First-principles data

baddeleyite-type HfO2, Te at the O position (TeO), O sublattice position coordinated by 4 Hf atoms, mean separation 2.20 Å, total spin magnetization 1 μB (charge state +3), 0 μB (charge state +2), metastable state of the +2 defect
functional: r2SCAN
remark: it has rearranged away from the named sites; one charge is never the lowest (negative U); such values missed their lab check
emission FWHM at 0 K for electron capture in charge state +3: 0.53 eV